Calculated properties

| Formula | Space group | Case | Method | Remark | ⁷⁵As A-tensor principal value closest to zero [MHz] | ⁷⁵As principal hyperfine coupling constant of intermediate magnitude [MHz] | ⁷⁵As principal hyperfine coupling constant of largest magnitude [MHz] |
|---|---|---|---|---|---|---|---|
| zinc-blende GaAs | F-43m | B on Ga's site next to a vacancy of Ga, charge 0, spin 3/2, about Cs symmetry, nucleus: As with 1 B at 2.13 Å and 2 Ga at 2.49 to 2.50 Å, with the most spin | hybrid DFT (HSE06) | the ground state is unsure; the isotropic part lacks core polarization; in a test radical the isotropic part was over 25% off the all-electron value | 18.7 | 23.7 | 211 |